Simulation summary

formula & space group & theory & density of states within about 0.4 eV of the Fermi level [states/eV per atom] \\
\hline
Ta$_2$HfGe$_3$C$_6$ & P3m1 & HSE & 0.246 \\
Ta$_2$Ir$_5$RuSi$_4$ & I4/mmm & vdW-DF2 & 0.432 \\